Computed values

- MgPt3O8 in R-3m, sheet, 2 layers: DFT-LDA cleavage energy 0.23 J/m2
- tetragonal LaRuGe3 in I4mm, tetragonal, As incorporated on the Ge sublattice (5-fold site), substituted fraction x = 1/15: r2SCAN meta-GGA density of states within about 0.4 eV of the Fermi level 0.377 states/eV per atom
- trigonal Ce2N2Se in P-3m1, trigonal, (10-11) surface, thickness t = 15.1 Å: TASK ionization potential 2.35 eV
- tetragonal La2ZnN2 in I4/mmm, tetragonal, O incorporated on the N sublattice, substituted fraction x = 1/10: r2SCAN meta-GGA lattice constant a 3.741 Å, lattice constant c 12.91 Å, mean distance from the doped site to its nearest neighbour 2.251 Å, change in volume per atom -0.089 %
- cubic TiCoCuAl in F-43m, cubic: DFT-LDA density of states within about 0.4 eV of the Fermi level 0.767 states/eV per atom
- tetragonal Ba3Mg2 in P4/mmm, tetragonal, (110) surface, thickness t = 12.1 Å: HSE06 hybrid DFT work function 2.42 eV
- trigonal IrCu2 in P-3m1, trigonal, (0001) surface, thickness t = 18.8 Å: r2SCAN meta-GGA work function 5.19 eV
- HfZrCoNi in Amm2: PET-OMat-S (machine-learned potential) bulk modulus 147 GPa
- monoclinic Sr2HfPtO6 in C2/m, monoclinic, Bi incorporated on the Hf sublattice, substituted fraction x = 1/4: HSE06 hybrid DFT (remark: doubtful: the moment doesn't fit the electron count, so bands are partly filled on this k-mesh) calculated widest gap near the Fermi level 1.375 eV, calculated gap between filled and empty levels 0.000 eV, net spin moment of the cell 0.500 μB, largest spin moment on one atom 0.085 μB
- tetragonal Mg5In4Al in P4/mmm, tetragonal, (110) surface, thickness t = 9.0 Å: MS-PBEl work function 3.85 eV
- tetragonal Y5Ag in P4/mmm, tetragonal, Ta incorporated on the Y sublattice (site 1 of 3), substituted fraction x = 1/20: DFT (PBEsol) (remark: doubtful) substitution energy 1.36 eV
- hexagonal Y3Ir2AgIn3 in P-62m, hexagonal, (10-10) surface, thickness t = 6.6 Å: r2SCAN meta-GGA (remark: doubtful) density of states within about 0.2 eV of the Fermi level 0.786 states/eV per atom
- tetragonal TaMo2 in P4/mmm, tetragonal: EAM (force field) (remark: without LO-TO splitting) highest zone-center phonon 219 cm-1
- cubic TiRhAs in F-43m, cubic, (110) surface, thickness t = 6.2 Å: DFT (PBEsol) work function 4.21 eV
- tetragonal ScTi2Ga4 in I4/mmm, tetragonal, (101) surface, thickness t = 12.5 Å: DFT (PBEsol) surface energy 1.62 J/m2
- tetragonal YScAg4 in P4/mmm, tetragonal, (110) surface, thickness t = 10.1 Å: DFT (PBEsol) work function 3.86 eV